Relaxed structures from a DFT study of C on Si's site near the interface of nitrided SiO2 on 4H-SiC(11-20)

They can include metastable forms and reference structures, such as a clean host or a free molecule. Learned potentials proposed many of the starting structures, and made any amorphous part.

A periodic cell (C69H4N12O60Si106, charge -1, net moment 1 μB), relaxed in r2SCAN:
251
Lattice="10.6618 0 0 0 10.0772 0 0.2082 1.0451 27.3764" pbc="T T T"
Si 2.629 0.175 0.595
C 2.716 2.138 0.558
Si 0.941 2.889 0.635
Si 8.007 0.409 0.725
Si 9.942 5.392 0.678
Si 6.188 7.823 0.709
C 6.294 9.697 0.697
Si 6.258 2.862 0.78
Si 4.578 5.294 0.777
Si 0.931 7.847 0.769
N 0.999 9.611 0.845
N 7.844 2.16 0.905
N 6.203 4.615 0.894
N 0.869 4.652 0.851
N 4.614 7.046 0.905
N 10.003 7.144 0.893
C 0.033 2.137 2.13
C 8.926 4.677 2.121
C 7.197 7.181 2.148
C 3.61 9.668 2.126
Si 0.068 0.247 2.168
Si 5.367 0.273 2.198
C 5.339 2.156 2.242
Si 3.574 2.754 2.202
Si 8.902 2.787 2.175
C 3.574 4.651 2.218
Si 1.81 5.282 2.205
Si 7.156 5.294 2.197
C 1.866 7.163 2.221
Si 3.637 7.762 2.21
Si 8.973 7.808 2.177
C 8.954 9.71 2.153
Si 2.71 0.23 3.712
Si 8.061 0.26 3.732
C 2.685 2.13 3.725
C 8.055 2.163 3.747
Si 0.909 2.763 3.724
C 0.926 4.656 3.748
Si 9.813 5.294 3.728
C 9.822 7.196 3.745
Si 6.29 7.81 3.732
C 0.93 9.698 3.737
C 6.277 9.703 3.724
Si 6.262 2.779 3.763
C 6.277 4.673 3.757
Si 4.486 5.285 3.764
C 4.508 7.187 3.766
Si 0.949 7.805 3.757
Si 0.052 0.252 5.284
Si 5.385 0.253 5.272
C 0.042 2.146 5.275
C 5.372 2.149 5.286
Si 3.591 2.764 5.279
Si 8.93 2.775 5.291
C 3.596 4.654 5.29
C 8.931 4.665 5.273
Si 1.817 5.286 5.29
Si 7.155 5.297 5.292
C 1.832 7.184 5.289
C 7.166 7.191 5.271
Si 3.611 7.81 5.295
Si 8.941 7.813 5.285
C 3.604 9.699 5.262
C 8.936 9.702 5.27
C 2.708 2.148 6.821
C 8.04 2.153 6.825
Si 0.931 2.771 6.823
Si 6.261 2.777 6.827
C 0.934 4.66 6.825
C 6.267 4.666 6.826
Si 4.488 5.292 6.833
Si 9.822 5.295 6.823
C 4.494 7.189 6.83
C 9.827 7.189 6.816
Si 0.942 7.81 6.83
Si 6.271 7.815 6.813
C 0.938 9.7 6.824
C 6.267 9.704 6.806
Si 2.712 10.331 6.818
Si 8.046 10.335 6.814
C 7.16 7.193 8.339
C 8.934 9.703 8.343
Si 5.376 10.34 8.347
C 10.706 2.148 8.36
C 5.372 2.156 8.353
Si 3.596 2.776 8.373
Si 8.929 2.777 8.373
C 3.601 4.664 8.365
C 8.934 4.665 8.36
Si 1.823 5.292 8.37
Si 7.158 5.3 8.366
C 1.83 7.187 8.36
Si 3.603 7.815 8.374
Si 8.938 7.813 8.357
C 3.599 9.705 8.357
Si 10.711 10.331 8.374
C 2.706 2.152 9.916
C 8.035 2.16 9.907
Si 0.926 2.768 9.914
Si 6.258 2.787 9.896
C 0.938 4.657 9.901
C 6.27 4.673 9.899
Si 4.494 5.299 9.909
Si 9.822 5.291 9.915
C 4.493 7.197 9.912
C 9.835 7.184 9.88
Si 0.946 7.806 9.909
Si 6.273 7.823 9.88
C 0.939 9.697 9.919
C 6.264 9.713 9.869
Si 2.711 10.331 9.915
Si 8.045 10.342 9.883
C 10.699 2.139 11.443
C 5.374 2.181 11.426
C 3.624 4.68 11.446
Si 1.828 5.278 11.45
Si 7.158 5.312 11.445
C 1.82 7.183 11.447
C 7.173 7.206 11.383
Si 8.951 7.829 11.416
C 8.93 9.714 11.396
Si 5.378 10.354 11.405
Si 3.584 2.788 11.469
Si 8.917 2.77 11.473
C 8.933 4.67 11.462
Si 3.618 7.813 11.476
C 3.595 9.713 11.457
Si 10.706 10.316 11.477
C 6.27 9.724 12.92
C 8.011 2.134 13.034
C 2.654 2.156 13.05
Si 0.863 2.716 13.035
Si 6.264 2.812 12.992
C 0.927 4.644 12.982
C 6.312 4.714 13.041
Si 4.518 5.311 13.015
Si 9.837 5.323 13.021
C 4.58 7.195 13.036
C 9.808 7.251 13.018
Si 0.966 7.788 13.037
Si 6.356 7.843 12.952
Si 2.689 10.346 13.019
Si 8.046 10.298 12.961
C 0.943 9.669 13.077
C 8.798 7.971 13.914
N 7.53 7.266 14.166
N 8.962 9.416 14.201
N 10.522 1.936 14.308
N 5.232 2.157 14.256
N 3.526 4.628 14.304
N 2.033 7.09 14.261
Si 1.903 5.346 14.437
Si 5.347 10.469 14.36
Si 8.981 2.774 14.545
Si 3.651 2.885 14.473
Si 7.38 5.498 14.484
Si 3.596 7.827 14.501
C 3.647 9.698 14.486
Si 10.528 10.231 14.543
C 9.052 4.67 14.587
H 3.143 10.06 15.392
O 6.343 10.097 15.565
O 1.037 4.94 15.745
H 8.369 2.26 15.79
O 6.478 5.131 15.782
O 4.212 7.351 15.932
O 3.164 2.525 16.001
Si 10.11 5.473 16.025
O 9.944 7.008 16.046
O 0.373 9.885 16.071
O 4.187 4.688 17.116
Si 6.424 10.007 17.145
Si 5.766 5.094 17.21
Si 3.364 3.327 17.413
O 9.662 4.7 17.429
Si 4.653 7.617 17.462
O 7.791 9.315 17.577
O 6.475 1.414 17.735
O 5.158 9.142 17.658
Si 0.503 9.933 17.692
O 5.834 6.579 17.837
O 0.402 1.411 18.127
O 1.948 3.536 18.136
O 6.462 4.003 18.174
O 1.944 9.407 18.221
O 4.282 2.507 18.484
O 3.443 7.347 18.496
O 10.091 9.122 18.609
Si 5.89 2.574 18.661
Si 0.993 2.591 19.039
Si 9.92 4.89 18.995
Si 8.53 9.223 18.997
O 0.444 5.97 19.309
Si 2.712 8.515 19.331
O 10.418 3.463 19.605
O 7.884 7.953 19.764
O 8.637 5.403 19.878
O 8.264 10.521 19.951
O 3.871 9.365 20.08
O 6.364 2.336 20.178
O 1.902 2.028 20.26
O 1.753 7.896 20.483
Si 0.654 6.743 20.711
Si 8.431 6.782 20.719
Si 7.215 1.185 20.934
O 9.885 7.33 21.214
O 6.128 10.152 21.433
Si 4.549 9.767 21.48
Si 2.364 1.79 21.766
O 1.055 5.7 21.9
O 3.754 1.004 21.963
O 7.453 6.562 21.99
O 8.061 1.937 22.109
O 1.159 0.959 22.482
O 4.324 8.534 22.508
O 2.628 3.151 22.618
O 9.67 4.121 22.643
O 6.991 4.179 22.946
Si 8.328 3.254 23.02
Si 0.183 5.151 23.15
Si 6.845 5.764 23.27
O 5.314 6.281 23.562
Si 4.949 7.86 23.828
O 10.198 6.368 23.973
O 6.4 8.517 24.046
Si 1.022 10.828 24.075
Si 2.306 3.379 24.187
O 1.19 4.526 24.245
O 1.917 9.575 24.524
O 10.139 10.691 24.459
O 8.598 2.769 24.553
O 7.705 5.967 24.642
O 1.649 2.045 24.826
O 7.558 10.514 25.015
O 3.592 3.745 25.083
Si 9.103 6.65 25.103
O 4.018 8.218 25.124
O 8.884 8.25 25.052
Si 8.895 1.321 25.191
Si 7.429 8.924 25.193
Si 2.861 9.166 25.767
Si 4.035 3.999 26.613
O 9.531 6.121 26.576
O 6.894 8.399 26.619
O 3.396 10.489 26.613
O 9.162 1.323 26.779
O 5.588 3.483 26.826
H 0.406 3.624 26.776
O 4.104 5.628 26.842
O 1.895 8.368 26.797
H 5.964 11.089 27.183

A periodic cell (C69H4N12O60Si106, charge +1, net moment 1 μB), relaxed in r2SCAN:
251
Lattice="10.6618 0 0 0 10.0772 0 0.2082 1.0451 27.3764" pbc="T T T"
Si 2.633 0.17 0.6
C 2.724 2.127 0.565
Si 0.949 2.875 0.637
Si 8.019 0.394 0.728
Si 9.951 5.382 0.68
Si 6.197 7.811 0.709
C 6.305 9.684 0.705
Si 6.268 2.846 0.781
Si 4.589 5.28 0.776
Si 0.934 7.839 0.769
N 7.854 2.144 0.913
N 0.875 4.638 0.854
N 6.213 4.599 0.899
N 4.625 7.031 0.91
N 10.01 7.132 0.902
N 1.005 9.601 0.858
C 0.043 2.121 2.138
C 8.936 4.66 2.125
C 3.62 9.652 2.131
Si 0.076 0.232 2.174
Si 5.377 0.256 2.2
C 5.349 2.139 2.248
Si 3.584 2.738 2.202
Si 8.914 2.77 2.176
C 3.584 4.634 2.222
Si 1.821 5.266 2.201
Si 7.167 5.277 2.196
C 1.875 7.146 2.219
C 7.206 7.164 2.153
Si 3.646 7.746 2.207
Si 8.98 7.792 2.179
C 8.964 9.693 2.162
Si 2.722 0.209 3.711
Si 8.072 0.239 3.735
C 2.698 2.108 3.732
Si 0.922 2.742 3.723
Si 9.825 5.273 3.723
C 9.833 7.173 3.75
Si 6.3 7.788 3.73
C 0.942 9.677 3.746
C 6.289 9.681 3.733
C 8.067 2.141 3.755
Si 6.274 2.757 3.763
C 0.938 4.635 3.751
C 6.288 4.651 3.762
Si 4.497 5.264 3.761
C 4.519 7.166 3.769
Si 0.96 7.784 3.752
Si 0.065 0.227 5.284
Si 5.398 0.227 5.272
C 0.055 2.121 5.283
C 5.386 2.122 5.295
Si 3.604 2.739 5.276
Si 8.944 2.749 5.289
C 3.609 4.628 5.296
C 8.943 4.638 5.276
Si 1.831 5.26 5.284
Si 7.169 5.271 5.288
C 1.846 7.157 5.289
C 7.179 7.165 5.279
Si 3.624 7.785 5.289
Si 8.954 7.788 5.28
C 3.618 9.674 5.271
C 8.949 9.676 5.283
C 2.723 2.118 6.83
C 8.054 2.121 6.836
Si 0.947 2.741 6.82
Si 6.276 2.747 6.825
C 0.948 4.629 6.831
C 6.281 4.635 6.832
Si 4.503 5.262 6.826
Si 9.837 5.263 6.811
C 4.511 7.159 6.833
C 9.844 7.158 6.817
Si 0.958 7.781 6.817
Si 6.285 7.785 6.81
C 0.952 9.669 6.835
C 6.282 9.673 6.819
Si 2.727 10.302 6.816
Si 8.059 10.305 6.818
Si 8.956 7.779 8.339
Si 5.393 10.305 8.348
C 5.388 2.122 8.366
C 10.722 2.113 8.371
Si 3.612 2.742 8.368
Si 8.945 2.737 8.368
C 3.616 4.631 8.372
C 8.947 4.625 8.358
Si 1.84 5.258 8.36
Si 7.174 5.264 8.357
C 1.852 7.153 8.354
C 7.181 7.159 8.351
Si 3.625 7.782 8.362
C 3.615 9.672 8.369
C 8.95 9.667 8.367
Si 0.065 10.297 8.373
C 2.723 2.116 9.928
C 8.049 2.108 9.919
Si 0.943 2.729 9.91
Si 6.275 2.748 9.894
C 0.951 4.618 9.91
C 6.286 4.636 9.905
Si 9.836 5.244 9.89
Si 4.511 5.262 9.9
C 9.856 7.143 9.866
C 4.529 7.16 9.908
Si 0.975 7.767 9.884
Si 6.299 7.785 9.878
C 0.954 9.657 9.935
C 6.282 9.673 9.891
Si 2.728 10.297 9.913
Si 8.059 10.298 9.896
C 5.396 2.148 11.442
C 8.928 4.589 11.436
Si 1.853 5.231 11.437
Si 7.169 5.265 11.431
C 1.893 7.143 11.406
C 7.204 7.165 11.421
Si 3.668 7.784 11.448
Si 8.983 7.775 11.392
Si 5.393 10.325 11.407
C 10.714 2.093 11.457
Si 3.602 2.749 11.468
Si 8.928 2.702 11.464
C 3.642 4.64 11.454
C 3.612 9.68 11.471
C 8.949 9.662 11.457
Si 10.726 10.278 11.48
C 10.04 7.042 12.728
Si 9.876 5.218 12.914
Si 6.36 7.839 12.943
C 6.276 9.7 12.948
Si 0.896 2.655 13.031
Si 6.268 2.765 13.004
C 0.951 4.562 13.002
C 6.301 4.682 13.04
Si 4.5 5.283 13.014
C 4.614 7.165 13.037
Si 1.053 7.766 12.958
Si 8.042 10.235 12.995
Si 2.715 10.315 13.027
C 2.676 2.115 13.062
C 8.032 2.082 13.077
C 0.945 9.634 13.099
N 2.067 7.102 14.219
N 10.543 1.892 14.344
N 5.236 2.148 14.279
N 3.495 4.621 14.325
N 7.514 7.278 14.263
N 8.938 9.292 14.339
Si 1.887 5.378 14.41
Si 5.357 10.462 14.392
Si 3.646 2.866 14.487
C 9.016 4.686 14.528
Si 7.304 5.415 14.462
Si 3.635 7.814 14.488
C 3.668 9.677 14.504
Si 9.001 2.739 14.564
Si 10.597 10.199 14.602
C 8.638 7.977 14.67
H 3.158 10.023 15.414
O 9.496 7.329 15.467
O 6.392 10.117 15.579
O 0.85 5.34 15.71
H 8.405 2.31 15.848
O 6.501 5.113 15.815
Si 9.913 5.661 15.824
O 4.235 7.301 15.903
O 3.154 2.521 16.015
O 0.388 9.816 16.125
O 4.181 4.696 17.091
Si 5.75 5.1 17.238
Si 6.386 10.032 17.174
O 9.45 5.429 17.345
Si 3.346 3.35 17.419
Si 4.618 7.612 17.445
O 5.111 9.142 17.593
O 7.765 9.36 17.616
O 6.373 1.431 17.769
O 5.814 6.593 17.839
Si 0.516 9.992 17.762
O 1.895 3.63 18.038
O 0.384 1.486 18.064
O 6.442 4.009 18.191
O 1.943 9.485 18.316
O 3.36 7.353 18.416
O 4.219 2.565 18.541
O 10.06 9.185 18.622
Si 5.834 2.603 18.717
Si 0.881 2.743 18.942
Si 9.821 5.167 18.915
Si 8.503 9.333 19.055
O 10.216 3.628 19.196
O 0.423 6.102 19.31
Si 2.736 8.514 19.356
O 8.584 5.575 19.877
O 7.852 8.094 19.851
O 8.248 10.659 19.949
O 3.991 9.251 20.044
O 6.32 2.402 20.222
O 1.661 2.286 20.275
O 1.785 7.926 20.524
Si 0.645 6.815 20.757
Si 8.411 6.917 20.796
Si 7.19 1.264 20.982
O 9.888 7.441 21.239
Si 4.537 9.819 21.454
O 6.114 10.216 21.452
O 3.676 1.082 21.678
Si 2.284 1.885 21.706
O 1.012 5.718 21.892
O 8.038 1.993 22.148
O 7.456 6.647 22.052
O 1.155 0.987 22.452
O 2.633 3.182 22.614
O 9.674 4.125 22.648
O 4.28 8.67 22.559
O 6.99 4.246 22.963
Si 8.314 3.306 23.068
Si 10.832 5.167 23.17
Si 6.819 5.825 23.311
O 5.283 6.349 23.54
Si 4.93 7.927 23.838
O 10.158 6.377 23.971
O 6.392 8.562 24.048
Si 1.01 10.857 24.053
Si 2.31 3.405 24.187
O 1.206 4.566 24.245
O 10.121 10.738 24.421
O 1.899 9.603 24.512
O 8.581 2.813 24.594
O 7.667 6.015 24.687
O 1.635 2.073 24.803
O 7.553 10.545 25.027
O 3.6 3.743 25.083
Si 9.085 6.678 25.122
O 4.003 8.243 25.137
O 8.885 8.28 25.052
Si 8.893 1.348 25.2
Si 7.427 8.954 25.198
Si 2.838 9.187 25.762
Si 4.044 3.988 26.615
O 9.533 6.129 26.579
O 6.899 8.4 26.616
O 3.386 10.5 26.611
O 9.181 1.314 26.786
O 5.596 3.467 26.831
H 0.409 3.608 26.782
O 4.113 5.616 26.845
O 1.88 8.375 26.786
H 5.974 11.077 27.191

A periodic cell (C69H4N12O60Si106, charge +1, net moment 1 μB), relaxed in r2SCAN:
251
Lattice="10.6618 0 0 0 10.0772 0 0.2082 1.0451 27.3764" pbc="T T T"
Si 2.631 0.176 0.598
C 2.721 2.135 0.563
Si 0.947 2.885 0.634
Si 8.015 0.404 0.724
Si 9.949 5.391 0.678
Si 6.194 7.82 0.709
C 6.301 9.693 0.702
Si 6.266 2.857 0.779
Si 4.585 5.291 0.776
Si 0.932 7.846 0.772
N 7.851 2.154 0.91
N 0.873 4.647 0.855
N 6.209 4.609 0.898
N 4.621 7.042 0.911
N 10.007 7.14 0.904
N 1.003 9.609 0.855
C 0.039 2.131 2.134
C 8.932 4.671 2.124
C 3.615 9.663 2.131
Si 0.072 0.243 2.17
Si 5.373 0.267 2.197
C 5.345 2.15 2.245
Si 3.58 2.748 2.199
Si 8.91 2.781 2.172
C 3.58 4.645 2.221
Si 1.817 5.276 2.201
Si 7.162 5.288 2.195
C 1.871 7.157 2.225
C 7.201 7.175 2.154
Si 3.642 7.757 2.208
Si 8.976 7.803 2.181
C 8.959 9.704 2.16
Si 2.716 0.221 3.709
Si 8.066 0.251 3.732
C 2.692 2.12 3.729
Si 0.916 2.754 3.719
Si 9.819 5.285 3.723
Si 6.294 7.801 3.73
C 0.935 9.689 3.745
C 6.283 9.693 3.73
C 8.061 2.153 3.751
Si 6.269 2.769 3.759
C 0.932 4.647 3.75
C 6.281 4.663 3.76
Si 4.491 5.277 3.759
C 4.513 7.178 3.771
C 9.827 7.186 3.755
Si 0.954 7.796 3.755
Si 0.058 0.241 5.282
Si 5.391 0.24 5.268
C 0.048 2.135 5.279
C 5.378 2.135 5.289
Si 3.597 2.752 5.271
Si 8.937 2.763 5.283
C 3.601 4.642 5.293
C 8.936 4.652 5.275
Si 1.823 5.274 5.283
Si 7.161 5.284 5.285
C 1.837 7.172 5.296
C 7.171 7.178 5.279
Si 3.615 7.798 5.291
Si 8.945 7.801 5.286
C 3.61 9.687 5.269
C 8.943 9.689 5.282
C 2.714 2.133 6.824
C 8.046 2.137 6.828
Si 0.939 2.757 6.814
Si 6.267 2.761 6.817
C 0.939 4.646 6.828
C 6.271 4.649 6.828
Si 4.493 5.277 6.823
Si 9.828 5.28 6.811
C 4.499 7.173 6.837
C 9.832 7.174 6.832
Si 0.946 7.797 6.826
Si 6.275 7.799 6.807
C 0.944 9.686 6.834
C 6.274 9.687 6.815
Si 2.719 10.317 6.813
Si 8.051 10.32 6.814
C 7.165 7.173 8.349
Si 5.382 10.32 8.342
C 5.377 2.135 8.354
C 10.713 2.132 8.364
Si 3.602 2.758 8.36
Si 8.937 2.756 8.357
C 3.604 4.647 8.366
C 8.937 4.646 8.359
Si 1.829 5.277 8.356
Si 7.16 5.279 8.352
C 1.833 7.173 8.37
Si 3.607 7.799 8.366
Si 8.942 7.795 8.358
C 3.606 9.688 8.366
C 8.944 9.683 8.365
Si 10.72 10.317 8.371
C 2.712 2.134 9.918
C 8.042 2.13 9.902
Si 0.934 2.751 9.901
Si 6.262 2.756 9.881
C 0.94 4.642 9.902
C 6.269 4.645 9.897
Si 4.493 5.278 9.894
Si 9.829 5.273 9.886
C 4.494 7.176 9.918
C 9.841 7.167 9.911
Si 0.955 7.797 9.905
Si 6.271 7.799 9.868
C 0.948 9.684 9.932
C 6.272 9.685 9.882
Si 2.723 10.315 9.909
Si 8.049 10.316 9.888
C 5.38 2.14 11.419
Si 8.92 2.739 11.439
C 8.921 4.635 11.43
C 3.619 4.66 11.443
Si 1.833 5.272 11.425
Si 7.145 5.274 11.423
C 7.173 7.17 11.389
Si 8.937 7.793 11.415
C 8.953 9.676 11.442
Si 5.393 10.314 11.41
C 10.707 2.128 11.451
Si 3.594 2.762 11.453
C 1.818 7.178 11.462
Si 3.629 7.797 11.471
C 3.605 9.689 11.47
Si 10.726 10.308 11.48
Si 9.837 5.19 12.943
Si 6.38 7.794 12.943
C 2.679 2.141 13.043
C 8.011 2.141 12.998
Si 0.913 2.728 13.01
Si 6.245 2.761 12.964
C 0.941 4.635 12.975
C 6.263 4.65 13.012
Si 4.483 5.285 13.003
C 4.599 7.167 13.047
C 9.785 7.167 13.038
Si 0.975 7.787 13.045
C 6.308 9.681 12.95
Si 2.716 10.334 13.021
Si 8.057 10.343 12.97
C 0.938 9.671 13.098
N 7.542 7.037 14.176
C 8.911 7.228 14.223
N 5.241 2.133 14.259
N 3.497 4.618 14.319
N 2.031 7.102 14.271
N 9.061 9.751 14.258
N 10.641 2.054 14.352
Si 1.897 5.365 14.418
Si 5.372 10.447 14.381
Si 9.007 2.687 14.507
Si 3.655 2.862 14.48
C 8.99 4.559 14.528
Si 7.247 5.268 14.474
Si 3.618 7.819 14.501
C 3.667 9.685 14.497
Si 10.646 10.385 14.595
O 9.484 6.991 15.399
H 3.168 10.039 15.41
O 6.406 10.093 15.566
O 0.902 5.153 15.72
H 8.427 2.147 15.758
O 6.449 4.952 15.822
Si 9.957 5.409 15.861
O 4.23 7.309 15.91
O 3.161 2.513 16.005
O 0.441 9.91 16.103
O 4.152 4.682 17.131
Si 6.421 10.02 17.16
Si 5.729 5.054 17.258
Si 3.337 3.316 17.427
O 9.506 5.194 17.382
Si 4.649 7.604 17.446
O 5.154 9.128 17.605
O 7.801 9.359 17.599
O 6.403 1.429 17.739
Si 0.537 9.989 17.745
O 5.842 6.566 17.796
O 0.37 1.462 18.127
O 1.892 3.583 18.063
O 6.414 3.995 18.251
O 1.969 9.47 18.284
O 3.41 7.351 18.442
O 4.22 2.505 18.522
O 10.092 9.143 18.586
Si 5.832 2.559 18.718
Si 0.92 2.69 19.006
Si 9.856 5.081 18.974
Si 8.537 9.298 19.033
O 0.43 6.076 19.307
O 10.281 3.576 19.364
Si 2.753 8.52 19.35
O 7.877 8.048 19.807
O 8.601 5.528 19.893
O 8.281 10.609 19.954
O 3.979 9.29 20.056
O 6.314 2.323 20.219
O 1.767 2.204 20.283
O 1.789 7.923 20.504
Si 0.656 6.806 20.746
Si 8.422 6.889 20.783
Si 7.215 1.211 20.98
O 9.896 7.425 21.229
Si 4.566 9.789 21.475
O 6.152 10.155 21.465
Si 2.339 1.849 21.742
O 3.737 1.057 21.781
O 1.027 5.717 21.889
O 7.46 6.639 22.04
O 8.056 1.974 22.133
O 1.182 0.97 22.467
O 4.294 8.613 22.548
O 2.649 3.172 22.624
O 9.685 4.12 22.64
O 7.003 4.231 22.942
Si 8.327 3.29 23.049
Si 0.18 5.162 23.163
Si 6.833 5.807 23.3
O 5.296 6.32 23.552
Si 4.937 7.897 23.845
O 10.172 6.373 23.967
O 6.393 8.543 24.055
Si 1.021 10.848 24.066
Si 2.316 3.399 24.192
O 1.209 4.557 24.241
O 10.131 10.729 24.428
O 1.906 9.592 24.526
O 8.588 2.802 24.578
O 7.684 5.995 24.674
O 1.644 2.067 24.814
O 8.888 8.27 25.049
O 7.559 10.536 25.019
O 3.604 3.748 25.086
Si 9.095 6.67 25.115
O 4.008 8.229 25.141
Si 8.896 1.342 25.194
Si 7.431 8.945 25.197
Si 2.848 9.177 25.771
Si 4.043 3.997 26.616
O 9.537 6.13 26.577
O 6.905 8.403 26.622
O 3.391 10.496 26.616
O 9.175 1.319 26.782
O 5.595 3.477 26.83
H 0.407 3.619 26.779
O 4.11 5.625 26.845
O 1.887 8.372 26.798
H 5.97 11.085 27.188
